Crystal; Case; Method; Remark; Strain energy relative to the stress-free cell [meV per formula unit]; Mean in-plane stress (positive if tensile) [GPa]
anatase polymorph of TiO₂; (001) film at -1% biaxial strain, space group I41/amd; r2SCAN+rVV10; not checked against measurements; 6.4; -3.0